CaCu5-type LaCu5 (P6/mmm) by r2SCAN => E_f -0.14 eV atom⁻¹ [measured: formation enthalpy -0.131 eV/atom (298 K)]
KCu3O4 (Pm-3n) by r2SCAN+U+rVV10 => maximum on-site magnetic moment 0.45 μB, μ0M 0.00 T, absolute DOS spin polarization at EF 0.00 %, energy by which FM order is favored over the best competing order -22 meV per magnetic atom
Nb3SiC (Cmcm) by r2SCAN => crystal elongation from the Wulff construction 1.27, equilibrium morphology flatness 1.01, Wulff area fraction of the main facet family 58 %, weighted surface energy γ̄ (Wulff shape) 2.27 J/m^2, 5 nm particle formation energy -0.434 eV atom⁻¹, Wadell sphericity of the Wulff polyhedron 0.89
NaCa4AlSn3Te4O24 (P312) by r2SCAN+rVV10 => B0 116 GPa